| crystal | case | method | effective coordination number of Nb | mean Nb bond length [Å] | effective coordination number of Hf | mean Hf bond length [Å] | effective coordination number of Sr | mean Sr bond length [Å] |
|---|---|---|---|---|---|---|---|---|
| antipolar Pbca phase of HfO$_{2}$ with Sr and Nb substituted on 3.12% and 6.25% of the cation sites, respectively | stress-free, one quasi-random Hf29Nb2SrO64 cell | r2SCAN+rVV10 | 6.6 | 2.048 | 6.8 | 2.133 | 6.9 | 2.380 |